Calculations on TiPdCdZn [Pmm2, no. 25] with PBE (remark: doubtful: it includes the strain energy of another functional's geometry) yield a formation energy of -0.19 eV per atom.
Calculations on HfZrS2SeTe [Pm, no. 6] (2 + 2 superlattice) with r2SCAN+D3(BJ) yield a formation energy of -1.57 eV per atom.
Calculations on In3Ga3P2As2Sb2 [Pmm2, no. 25] (1 + 1 superlattice) with r2SCAN yield a formation energy of -0.30 eV per atom.
With PBEsol, we obtain for Pb3CdS4 [R-3m, no. 166] a formation energy of -0.54 eV per atom.
Calculations on Hf3Zr3C2N2 [R-3, no. 148] (2 + 2 superlattice) with PBE yield a formation energy of -1.15 eV per atom.
Calculations on TiWCo4Al2 [P4/mmm] (2 + 2 superlattice) with PW91 (remark: doubtful: it includes the strain energy of another functional's geometry) yield a formation energy of -0.32 eV per atom.
With PBEsol, we obtain for ThZn2 [P6/mmm, no. 191] a formation energy of -0.26 eV per atom.
With r2SCAN, we obtain for CuNiInSb [P21] (2 + 2 superlattice) (remark: doubtful: it includes the strain energy of another functional's geometry) a formation energy of -0.04 eV per atom.
With PET-OMat-S (machine-learned potential), we obtain for FeCoSb2PS [Pm] (2 + 2 superlattice) a formation energy of -0.26 eV per atom.
With AM05, we obtain for NaLiBi2Te4 [Pmma, no. 51] (2 + 2 superlattice) (remark: doubtful: differences from other cells or methods may come from unequal k-meshes, smearings or other settings) a formation energy of -0.47 eV per atom.
Calculations on Ga4SbPAs2 [Pc, no. 7] (2 + 2 superlattice) with PET-OMat-S (machine-learned potential) yield a formation energy of -0.28 eV per atom.
Calculations on LaPd2Sb2 [P4/nmm, no. 129] with PET-MAD-S 1.6 (machine-learned potential) yield a formation energy of -0.95 eV per atom.
Calculations on Co2NiPdGeSi3 [Pm, no. 6] (1 + 1 superlattice) with PW91 (remark: doubtful: it includes the strain energy of another functional's geometry) yield a formation energy of -0.43 eV per atom.
Calculations on Mn2S2TeSe [P2/m, no. 10] (2 + 2 superlattice) with LDA (remark: doubtful: it includes the strain energy of another functional's geometry) yield a formation energy of -0.41 eV per atom.
With revPBE, we obtain for PdPtGeSi [Pm, no. 6] (1 + 1 superlattice) (remark: doubtful: it includes the strain energy of another functional's geometry) a formation energy of -0.50 eV per atom.
With PBE+D3(BJ), we obtain for AuAgInSn [P2/m, no. 10] (2 + 2 superlattice) (remark: doubtful: it includes the strain energy of another functional's geometry) a formation energy of -0.06 eV per atom.